Relaxed structures from a DFT study of a neutral Sb atom on Si's site in clean Si(001)-2×1, strained by +3.0% in its plane

They can include metastable forms and reference structures, such as a clean host or a free molecule. Learned potentials proposed many of the starting structures, and made any amorphous part.

A slab (H32SbSi223, net moment 1 μB), relaxed in r2SCAN+rVV10 with the first 64 atoms held:
256
Lattice="15.836 0 0 0 15.836 0 0 0 30" pbc="T T F"
H 1.154 1.98 6
H 2.805 1.98 6
H 5.113 1.98 6
H 6.764 1.98 6
H 9.072 1.98 6
H 10.723 1.98 6
H 13.031 1.98 6
H 14.682 1.98 6
H 1.154 5.939 6
H 2.805 5.939 6
H 5.113 5.939 6
H 6.764 5.939 6
H 9.072 5.939 6
H 10.723 5.939 6
H 13.031 5.939 6
H 14.682 5.939 6
H 1.154 9.898 6
H 2.805 9.898 6
H 5.113 9.898 6
H 6.764 9.898 6
H 9.072 9.898 6
H 10.723 9.898 6
H 13.031 9.898 6
H 14.682 9.898 6
H 1.154 13.857 6
H 2.805 13.857 6
H 5.113 13.857 6
H 6.764 13.857 6
H 9.072 13.857 6
H 10.723 13.857 6
H 13.031 13.857 6
H 14.682 13.857 6
Si 0 1.98 6.942
Si 3.959 1.98 6.942
Si 7.918 1.98 6.942
Si 11.877 1.98 6.942
Si 0 5.939 6.942
Si 3.959 5.939 6.942
Si 7.918 5.939 6.942
Si 11.877 5.939 6.942
Si 0 9.898 6.942
Si 3.959 9.898 6.942
Si 7.918 9.898 6.942
Si 11.877 9.898 6.942
Si 0 13.857 6.942
Si 3.959 13.857 6.942
Si 7.918 13.857 6.942
Si 11.877 13.857 6.942
Si 0 0 8.273
Si 3.959 0 8.273
Si 7.918 0 8.273
Si 11.877 0 8.273
Si 0 3.959 8.273
Si 3.959 3.959 8.273
Si 7.918 3.959 8.273
Si 11.877 3.959 8.273
Si 0 7.918 8.273
Si 3.959 7.918 8.273
Si 7.918 7.918 8.273
Si 11.877 7.918 8.273
Si 0 11.877 8.273
Si 3.959 11.877 8.273
Si 7.918 11.877 8.273
Si 11.877 11.877 8.273
Si 1.98 0.001 9.598
Si 5.939 0 9.604
Si 9.898 0 9.597
Si 13.856 0.001 9.604
Si 1.979 3.959 9.598
Si 5.939 3.959 9.604
Si 9.897 3.959 9.597
Si 13.856 3.959 9.604
Si 1.98 7.918 9.597
Si 5.939 7.918 9.604
Si 9.898 7.918 9.597
Si 13.856 7.918 9.604
Si 1.98 11.877 9.598
Si 5.939 11.877 9.604
Si 9.897 11.877 9.597
Si 13.856 11.877 9.604
Si 1.98 1.98 10.924
Si 5.939 1.98 10.935
Si 9.898 1.98 10.922
Si 13.856 1.98 10.936
Si 1.98 5.938 10.923
Si 5.939 5.938 10.935
Si 9.898 5.938 10.922
Si 13.856 5.938 10.936
Si 1.979 9.897 10.923
Si 5.939 9.897 10.934
Si 9.898 9.897 10.921
Si 13.856 9.897 10.935
Si 1.98 13.857 10.923
Si 5.939 13.857 10.935
Si 9.897 13.857 10.921
Si 13.855 13.857 10.934
Si 0.007 1.979 12.258
Si 3.953 1.981 12.257
Si 7.927 1.979 12.257
Si 11.869 1.98 12.257
Si 0.008 5.938 12.257
Si 3.952 5.938 12.257
Si 7.927 5.938 12.256
Si 11.869 5.938 12.257
Si 0.007 9.897 12.256
Si 3.952 9.897 12.256
Si 7.926 9.896 12.256
Si 11.868 9.898 12.256
Si 0.006 13.857 12.255
Si 3.952 13.858 12.257
Si 7.926 13.857 12.256
Si 11.867 13.857 12.256
Si 0.007 -0.001 13.586
Si 3.948 0.002 13.586
Si 7.927 0 13.586
Si 11.863 0.001 13.585
Si 0.013 3.959 13.587
Si 3.953 3.96 13.588
Si 7.933 3.959 13.585
Si 11.869 3.96 13.587
Si 0.008 7.917 13.585
Si 3.947 7.916 13.585
Si 7.927 7.917 13.585
Si 11.864 7.918 13.584
Si 0.01 11.878 13.582
Si 3.95 11.877 13.583
Si 7.931 11.876 13.581
Si 11.867 11.878 13.584
Si 1.977 -0.002 14.936
Si 5.938 0.001 14.891
Si 9.894 0 14.94
Si 13.851 -0.001 14.889
Si 1.984 3.959 14.939
Si 5.946 3.959 14.891
Si 9.901 3.959 14.941
Si 13.86 3.96 14.891
Si 1.977 7.918 14.937
Si 5.937 7.916 14.889
Si 9.895 7.918 14.939
Si 13.851 7.918 14.888
Si 1.98 11.878 14.932
Si 5.943 11.877 14.884
Si 9.898 11.877 14.937
Si 13.856 11.878 14.886
Si 5.943 1.982 16.211
Si 13.859 1.978 16.207
Si 5.942 5.937 16.211
Si 13.859 5.94 16.208
Si 5.933 9.898 16.201
Si 13.854 9.899 16.203
Si 5.935 13.854 16.203
Si 13.855 13.856 16.207
Si 1.977 1.977 16.275
Si 9.901 1.98 16.281
Si 1.979 5.94 16.277
Si 9.903 5.939 16.281
Si 1.973 9.901 16.27
Si 9.895 9.898 16.277
Si 1.98 13.855 16.274
Si 9.896 13.856 16.277
Si 3.996 1.971 17.565
Si 7.886 1.979 17.579
Si 11.919 1.978 17.573
Si 15.798 1.977 17.57
Si 4 5.94 17.569
Si 7.887 5.94 17.577
Si 11.919 5.938 17.575
Si 15.799 5.941 17.572
Si 3.99 9.91 17.558
Si 7.873 9.9 17.564
Si 11.914 9.899 17.568
Si 15.794 9.899 17.566
Si 3.997 13.849 17.568
Si 7.876 13.855 17.565
Si 11.911 13.856 17.571
Si 15.8 13.857 17.565
Si 11.95 -0.001 18.901
Si 3.973 3.952 18.886
Si 7.865 3.963 18.911
Si 11.929 3.958 18.903
Si 15.773 3.958 18.894
Si 4.002 7.934 18.878
Si 7.878 7.924 18.901
Si 11.952 7.923 18.9
Si 15.799 7.923 18.895
Si 3.984 11.876 18.905
Si 7.834 11.875 18.894
Si 11.914 11.875 18.902
Si 15.777 11.879 18.888
Si 4.019 15.827 18.892
Si 7.88 15.829 18.9
Si 15.811 15.832 18.895
Si 1.952 3.955 20.121
Si 9.9 3.952 20.134
Si 1.992 7.928 20.113
Si 9.92 7.951 20.114
Si 1.953 11.877 20.122
Si 9.861 11.876 20.096
Si 2.004 15.829 20.116
Si 9.919 15.811 20.11
Si 5.906 3.937 20.316
Si 13.851 3.959 20.346
Si 13.882 7.922 20.346
Si 5.936 7.958 20.314
Si 5.91 11.878 20.348
Si 13.849 11.881 20.328
Si 5.953 15.815 20.333
Si 13.89 15.828 20.336
Si 1.981 1.972 21.398
Si 9.953 1.957 21.417
Si 1.944 5.945 21.384
Si 10.01 5.956 21.367
Si 1.98 9.899 21.406
Si 9.913 9.919 21.416
Si 9.901 13.839 21.4
Si 1.984 13.855 21.405
Si 5.72 5.951 21.602
Si 5.884 1.964 21.697
Si 13.893 1.967 21.705
Si 13.877 5.943 21.724
Si 5.914 9.907 21.74
Si 13.895 9.912 21.703
Si 5.924 13.85 21.735
Si 13.893 13.85 21.708
Si 3.81 1.874 22.934
Si 8 1.871 22.866
Si 11.807 1.934 22.912
Si 0.141 2.058 22.916
Si 0.127 5.855 22.921
Si 3.743 6.047 22.931
Si 11.784 5.981 22.935
Si 3.813 9.806 22.937
Si 11.803 9.837 22.907
Si 0.138 9.995 22.927
Si 8.031 10.109 22.937
Si 8.039 13.723 22.923
Si 0.142 13.76 22.926
Si 3.824 13.945 22.93
Si 11.787 13.921 22.887
Sb 7.961 5.983 23.021
Si 9.151 3.743 23.589
Si 2.936 3.948 23.591
Si 0.997 7.925 23.611
Si 2.949 11.879 23.611
Si 10.881 11.879 23.626
Si 9.011 15.726 23.576
Si 1.01 15.828 23.608
Si 9.147 8.217 23.656
Si 11.34 3.943 24.102
Si 11.218 15.828 24.187
Si 0.715 3.955 24.268
Si 3.224 7.931 24.323
Si 11.336 7.941 24.284
Si 0.723 11.878 24.297
Si 8.65 11.917 24.346
Si 3.237 15.826 24.305

A slab (H32SbSi223, net moment 1 μB), relaxed in r2SCAN+rVV10 with the first 64 atoms held:
256
Lattice="15.836 0 0 0 15.836 0 0 0 30" pbc="T T F"
H 1.154 1.98 6
H 2.805 1.98 6
H 5.113 1.98 6
H 6.764 1.98 6
H 9.072 1.98 6
H 10.723 1.98 6
H 13.031 1.98 6
H 14.682 1.98 6
H 1.154 5.939 6
H 2.805 5.939 6
H 5.113 5.939 6
H 6.764 5.939 6
H 9.072 5.939 6
H 10.723 5.939 6
H 13.031 5.939 6
H 14.682 5.939 6
H 1.154 9.898 6
H 2.805 9.898 6
H 5.113 9.898 6
H 6.764 9.898 6
H 9.072 9.898 6
H 10.723 9.898 6
H 13.031 9.898 6
H 14.682 9.898 6
H 1.154 13.857 6
H 2.805 13.857 6
H 5.113 13.857 6
H 6.764 13.857 6
H 9.072 13.857 6
H 10.723 13.857 6
H 13.031 13.857 6
H 14.682 13.857 6
Si 0 1.98 6.942
Si 3.959 1.98 6.942
Si 7.918 1.98 6.942
Si 11.877 1.98 6.942
Si 0 5.939 6.942
Si 3.959 5.939 6.942
Si 7.918 5.939 6.942
Si 11.877 5.939 6.942
Si 0 9.898 6.942
Si 3.959 9.898 6.942
Si 7.918 9.898 6.942
Si 11.877 9.898 6.942
Si 0 13.857 6.942
Si 3.959 13.857 6.942
Si 7.918 13.857 6.942
Si 11.877 13.857 6.942
Si 0 0 8.273
Si 3.959 0 8.273
Si 7.918 0 8.273
Si 11.877 0 8.273
Si 0 3.959 8.273
Si 3.959 3.959 8.273
Si 7.918 3.959 8.273
Si 11.877 3.959 8.273
Si 0 7.918 8.273
Si 3.959 7.918 8.273
Si 7.918 7.918 8.273
Si 11.877 7.918 8.273
Si 0 11.877 8.273
Si 3.959 11.877 8.273
Si 7.918 11.877 8.273
Si 11.877 11.877 8.273
Si 1.98 0 9.597
Si 5.939 0 9.604
Si 9.898 0 9.597
Si 13.857 0.001 9.604
Si 1.979 3.959 9.597
Si 5.938 3.959 9.604
Si 9.897 3.959 9.597
Si 13.856 3.959 9.605
Si 1.98 7.918 9.597
Si 5.939 7.918 9.604
Si 9.898 7.918 9.597
Si 13.857 7.918 9.605
Si 1.979 11.877 9.597
Si 5.938 11.877 9.604
Si 9.897 11.877 9.597
Si 13.856 11.876 9.604
Si 1.979 1.98 10.922
Si 5.939 1.98 10.935
Si 9.898 1.979 10.922
Si 13.857 1.98 10.936
Si 1.979 5.939 10.922
Si 5.938 5.939 10.935
Si 9.898 5.939 10.922
Si 13.857 5.939 10.936
Si 1.979 9.898 10.922
Si 5.938 9.897 10.935
Si 9.898 9.897 10.922
Si 13.857 9.897 10.936
Si 1.979 13.856 10.922
Si 5.938 13.857 10.935
Si 9.898 13.857 10.922
Si 13.857 13.857 10.933
Si 0.009 1.979 12.257
Si 3.951 1.98 12.257
Si 7.926 1.978 12.257
Si 11.869 1.98 12.257
Si 0.008 5.939 12.257
Si 3.951 5.939 12.257
Si 7.926 5.939 12.257
Si 11.869 5.938 12.257
Si 0.008 9.897 12.258
Si 3.951 9.899 12.257
Si 7.926 9.898 12.257
Si 11.869 9.898 12.257
Si 0.007 13.856 12.255
Si 3.951 13.856 12.256
Si 7.926 13.857 12.256
Si 11.87 13.857 12.255
Si 3.945 0 13.584
Si 7.926 -0.001 13.586
Si 11.865 -0.001 13.584
Si 0.014 3.959 13.585
Si 3.95 3.959 13.585
Si 7.933 3.958 13.584
Si 11.869 3.96 13.586
Si 0.008 7.917 13.586
Si 3.944 7.919 13.584
Si 7.926 7.918 13.585
Si 11.863 7.918 13.585
Si 0.013 11.878 13.584
Si 3.951 11.878 13.586
Si 7.932 11.877 13.584
Si 11.87 11.879 13.584
Si 0.007 15.834 13.584
Si 13.853 -0.001 14.888
Si 1.983 3.958 14.94
Si 5.944 3.957 14.886
Si 9.901 3.958 14.94
Si 13.862 3.959 14.888
Si 1.977 7.919 14.94
Si 5.933 7.92 14.886
Si 9.894 7.919 14.94
Si 13.852 7.918 14.889
Si 1.981 11.881 14.937
Si 5.944 11.88 14.888
Si 9.902 11.881 14.936
Si 13.861 11.878 14.888
Si 1.975 15.832 14.937
Si 5.933 15.833 14.888
Si 9.896 15.832 14.937
Si 5.938 1.978 16.203
Si 13.858 1.979 16.205
Si 5.938 5.938 16.2
Si 13.857 5.938 16.205
Si 5.938 9.899 16.203
Si 13.855 9.898 16.205
Si 5.939 13.857 16.209
Si 13.857 13.857 16.206
Si 1.974 1.975 16.275
Si 9.904 1.975 16.274
Si 1.977 5.939 16.281
Si 9.9 5.938 16.281
Si 1.973 9.902 16.275
Si 9.903 9.902 16.274
Si 1.98 13.857 16.282
Si 9.897 13.857 16.282
Si 3.994 1.966 17.562
Si 7.884 1.964 17.56
Si 11.92 1.977 17.57
Si 15.796 1.977 17.573
Si 4.003 5.936 17.568
Si 7.874 5.94 17.567
Si 11.918 5.937 17.572
Si 15.794 5.939 17.573
Si 3.993 9.913 17.561
Si 7.884 9.911 17.561
Si 11.917 9.9 17.573
Si 15.793 9.9 17.571
Si 4 13.855 17.576
Si 7.878 13.859 17.576
Si 11.916 13.855 17.57
Si 15.797 13.858 17.571
Si 7.89 -0.001 18.91
Si 3.965 3.947 18.885
Si 7.87 3.948 18.877
Si 11.916 3.957 18.898
Si 15.76 3.959 18.899
Si 4.007 7.929 18.878
Si 7.913 7.93 18.883
Si 11.952 7.918 18.898
Si 15.796 7.92 18.898
Si 3.988 11.878 18.912
Si 7.844 11.88 18.905
Si 11.908 11.879 18.901
Si 15.761 11.879 18.898
Si 4.034 15.833 18.906
Si 11.952 15.834 18.897
Si 15.805 15.834 18.903
Si 9.932 0.002 20.114
Si 1.943 3.952 20.123
Si 9.88 3.953 20.111
Si 1.996 7.924 20.11
Si 9.934 7.924 20.122
Si 1.946 11.876 20.115
Si 9.869 11.881 20.111
Si 2.008 15.832 20.112
Si 5.914 3.815 20.269
Si 5.963 8.061 20.269
Si 13.83 11.883 20.344
Si 13.882 15.83 20.344
Si 13.833 3.957 20.351
Si 13.879 7.92 20.35
Si 5.913 11.892 20.358
Si 5.966 15.821 20.358
Si 1.971 1.97 21.407
Si 9.904 1.98 21.403
Si 1.935 5.944 21.392
Si 9.941 5.933 21.391
Si 1.973 9.897 21.404
Si 9.906 9.907 21.406
Si 1.978 13.855 21.404
Si 9.9 13.858 21.403
Si 13.854 1.971 21.718
Si 13.855 5.938 21.727
Si 13.856 9.906 21.718
Si 5.941 13.856 21.743
Si 13.855 13.857 21.728
Si 5.944 1.942 21.763
Sb 5.939 5.939 21.814
Si 5.935 9.935 21.763
Si 3.813 1.882 22.932
Si 11.759 1.879 22.917
Si 0.113 2.057 22.916
Si 8.071 2.075 22.936
Si 0.106 5.854 22.93
Si 11.769 6.024 22.931
Si 3.808 9.802 22.934
Si 11.762 9.82 22.917
Si 0.117 9.997 22.915
Si 8.067 9.996 22.933
Si 0.124 13.761 22.919
Si 8.053 13.759 22.925
Si 3.828 13.952 22.924
Si 11.75 13.953 22.92
Si 8.26 5.813 23.063
Si 3.618 6.063 23.061
Si 10.903 3.944 23.648
Si 0.972 7.933 23.649
Si 2.946 11.884 23.621
Si 10.877 11.885 23.628
Si 0.996 15.829 23.629
Si 8.933 15.828 23.625
Si 2.891 3.922 23.684
Si 8.986 7.955 23.688
Si 11.157 0 24.276
Si 0.661 3.945 24.277
Si 11.216 7.933 24.28
Si 0.722 11.877 24.268
Si 8.653 11.881 24.289
Si 3.222 15.831 24.279
Si 8.691 3.892 24.402
Si 3.186 7.985 24.398

A slab (H32SbSi223, net moment 1 μB), relaxed in r2SCAN+rVV10 with the first 64 atoms held:
256
Lattice="15.836 0 0 0 15.836 0 0 0 30" pbc="T T F"
H 1.154 1.98 6
H 2.805 1.98 6
H 5.113 1.98 6
H 6.764 1.98 6
H 9.072 1.98 6
H 10.723 1.98 6
H 13.031 1.98 6
H 14.682 1.98 6
H 1.154 5.939 6
H 2.805 5.939 6
H 5.113 5.939 6
H 6.764 5.939 6
H 9.072 5.939 6
H 10.723 5.939 6
H 13.031 5.939 6
H 14.682 5.939 6
H 1.154 9.898 6
H 2.805 9.898 6
H 5.113 9.898 6
H 6.764 9.898 6
H 9.072 9.898 6
H 10.723 9.898 6
H 13.031 9.898 6
H 14.682 9.898 6
H 1.154 13.857 6
H 2.805 13.857 6
H 5.113 13.857 6
H 6.764 13.857 6
H 9.072 13.857 6
H 10.723 13.857 6
H 13.031 13.857 6
H 14.682 13.857 6
Si 0 1.98 6.942
Si 3.959 1.98 6.942
Si 7.918 1.98 6.942
Si 11.877 1.98 6.942
Si 0 5.939 6.942
Si 3.959 5.939 6.942
Si 7.918 5.939 6.942
Si 11.877 5.939 6.942
Si 0 9.898 6.942
Si 3.959 9.898 6.942
Si 7.918 9.898 6.942
Si 11.877 9.898 6.942
Si 0 13.857 6.942
Si 3.959 13.857 6.942
Si 7.918 13.857 6.942
Si 11.877 13.857 6.942
Si 0 0 8.273
Si 3.959 0 8.273
Si 7.918 0 8.273
Si 11.877 0 8.273
Si 0 3.959 8.273
Si 3.959 3.959 8.273
Si 7.918 3.959 8.273
Si 11.877 3.959 8.273
Si 0 7.918 8.273
Si 3.959 7.918 8.273
Si 7.918 7.918 8.273
Si 11.877 7.918 8.273
Si 0 11.877 8.273
Si 3.959 11.877 8.273
Si 7.918 11.877 8.273
Si 11.877 11.877 8.273
Si 1.979 0 9.597
Si 5.938 0 9.604
Si 9.897 0 9.597
Si 13.856 0.001 9.604
Si 1.98 3.959 9.597
Si 5.939 3.959 9.604
Si 9.898 3.959 9.597
Si 13.857 3.959 9.604
Si 1.979 7.918 9.597
Si 5.938 7.918 9.604
Si 9.897 7.918 9.597
Si 13.856 7.918 9.605
Si 1.98 11.877 9.597
Si 5.939 11.877 9.604
Si 9.898 11.877 9.597
Si 13.857 11.877 9.604
Si 1.98 1.979 10.922
Si 5.939 1.979 10.935
Si 9.898 1.979 10.923
Si 13.857 1.98 10.936
Si 1.979 5.938 10.922
Si 5.938 5.938 10.935
Si 9.898 5.938 10.922
Si 13.857 5.938 10.935
Si 1.979 9.898 10.922
Si 5.938 9.898 10.935
Si 9.897 9.898 10.922
Si 13.857 9.897 10.936
Si 1.979 13.857 10.922
Si 5.939 13.857 10.935
Si 9.898 13.857 10.922
Si 13.857 13.857 10.933
Si 0.008 1.979 12.258
Si 3.951 1.979 12.257
Si 7.926 1.978 12.257
Si 11.869 1.979 12.258
Si 0.008 5.938 12.256
Si 3.951 5.939 12.256
Si 7.925 5.938 12.257
Si 11.869 5.938 12.257
Si 0.008 9.898 12.257
Si 3.951 9.898 12.256
Si 7.925 9.898 12.257
Si 11.869 9.898 12.257
Si 0.007 13.856 12.255
Si 3.951 13.857 12.256
Si 7.925 13.856 12.257
Si 11.871 13.857 12.255
Si 3.951 0 13.586
Si 7.932 -0.001 13.586
Si 11.871 -0.001 13.585
Si 0.008 3.959 13.586
Si 3.945 3.959 13.584
Si 7.927 3.958 13.585
Si 11.864 3.959 13.585
Si 0.013 7.917 13.584
Si 3.95 7.919 13.584
Si 7.931 7.918 13.584
Si 11.869 7.918 13.585
Si 0.007 11.878 13.584
Si 3.946 11.878 13.584
Si 7.926 11.877 13.586
Si 11.865 11.879 13.584
Si 0.012 15.834 13.584
Si 13.861 -0.001 14.891
Si 1.977 3.958 14.939
Si 5.934 3.957 14.886
Si 9.894 3.958 14.94
Si 13.853 3.958 14.889
Si 1.983 7.919 14.938
Si 5.941 7.92 14.887
Si 9.899 7.919 14.937
Si 13.861 7.918 14.887
Si 1.976 11.881 14.935
Si 5.934 11.879 14.889
Si 9.896 11.881 14.936
Si 13.853 11.879 14.889
Si 1.981 15.832 14.937
Si 5.943 15.833 14.89
Si 9.902 15.832 14.937
Si 5.94 1.979 16.205
Si 13.856 1.979 16.208
Si 5.938 5.938 16.201
Si 13.854 5.939 16.204
Si 5.938 9.9 16.205
Si 13.856 9.897 16.204
Si 5.94 13.855 16.212
Si 13.858 13.857 16.209
Si 1.975 1.975 16.274
Si 9.904 1.975 16.275
Si 1.977 5.939 16.278
Si 9.899 5.94 16.278
Si 1.973 9.902 16.272
Si 9.903 9.901 16.271
Si 1.982 13.856 16.281
Si 9.898 13.856 16.282
Si 3.994 1.964 17.562
Si 7.886 1.967 17.563
Si 11.917 1.978 17.574
Si 15.797 1.978 17.573
Si 4 5.938 17.567
Si 7.876 5.938 17.567
Si 11.915 5.942 17.571
Si 15.794 5.939 17.568
Si 3.99 9.912 17.563
Si 7.885 9.912 17.56
Si 11.917 9.896 17.569
Si 15.795 9.9 17.568
Si 4 13.857 17.577
Si 7.879 13.855 17.578
Si 11.916 13.856 17.572
Si 15.801 13.855 17.572
Si 3.995 -0.001 18.91
Si 4.004 3.948 18.881
Si 7.916 3.95 18.882
Si 11.941 3.964 18.896
Si 15.794 3.961 18.897
Si 3.966 7.928 18.883
Si 7.879 7.929 18.878
Si 11.911 7.919 18.899
Si 15.756 7.919 18.893
Si 4.028 11.88 18.911
Si 7.892 11.876 18.909
Si 11.942 11.873 18.895
Si 15.802 11.876 18.901
Si 7.852 15.834 18.908
Si 11.907 15.834 18.9
Si 15.773 15.834 18.901
Si 1.961 0.001 20.122
Si 1.99 3.963 20.117
Si 9.929 3.954 20.133
Si 1.94 7.923 20.113
Si 9.883 7.924 20.123
Si 2 11.871 20.122
Si 9.926 11.873 20.124
Si 9.876 15.833 20.121
Si 5.966 3.819 20.263
Si 13.871 3.969 20.339
Si 13.831 7.92 20.347
Si 5.92 8.06 20.263
Si 13.874 11.871 20.333
Si 13.836 15.831 20.335
Si 5.967 11.887 20.351
Si 5.919 15.822 20.357
Si 1.993 1.979 21.406
Si 9.906 1.972 21.411
Si 1.933 5.942 21.393
Si 9.943 5.944 21.4
Si 1.964 9.896 21.406
Si 9.906 9.897 21.413
Si 1.995 13.859 21.415
Si 9.9 13.854 21.405
Si 13.827 1.98 21.695
Si 13.847 5.943 21.727
Si 13.847 9.901 21.718
Si 5.961 13.849 21.734
Si 13.825 13.849 21.704
Si 5.955 1.95 21.756
Sb 5.956 5.94 21.81
Si 5.959 9.931 21.755
Si 8.073 1.885 22.938
Si 0.091 1.967 22.87
Si 3.829 2.085 22.921
Si 11.755 2.062 22.923
Si 11.766 5.857 22.937
Si 0.099 6.048 22.937
Si 0.105 9.791 22.921
Si 8.075 9.802 22.942
Si 3.824 9.972 22.916
Si 11.757 9.995 22.922
Si 3.852 13.76 22.912
Si 11.742 13.76 22.923
Si 0.094 13.869 22.881
Si 8.06 13.949 22.927
Si 3.634 5.832 23.049
Si 8.268 6.06 23.074
Si 1.005 3.993 23.631
Si 10.91 7.933 23.642
Si 1.016 11.835 23.611
Si 8.934 11.881 23.609
Si 10.881 15.832 23.611
Si 3.143 -0.001 23.739
Si 8.991 3.92 23.676
Si 2.874 7.955 23.678
Si 0.856 0.002 23.92
Si 3.235 11.868 24.233
Si 11.222 3.949 24.3
Si 0.647 7.931 24.317
Si 11.159 11.876 24.286
Si 8.656 15.83 24.295
Si 3.207 3.909 24.371
Si 8.697 7.985 24.413
